Calculated properties

1. LaZnAl in Ima2: r²SCAN width of the hyperbolic region 0.00 eV, mean imaginary dielectric constant ε₂ due to interband transitions at wavelengths of 800 to 2500 nm 42
2. Au2BaGe2 in I4/mmm: r²SCAN zz component of the Ba electric-field-gradient tensor in its principal axis system 4.79 ×10²¹ V/m², asymmetry parameter of the electric field gradient at Ba 0.00, Ba NQCC (absolute value) 27.4 MHz, frequency of the uppermost Ba NQR line 13.7 MHz, zz component of the Ge electric-field-gradient tensor in its principal axis system -9.01 ×10²¹ V/m², asymmetry parameter of the electric field gradient at Ge 0.00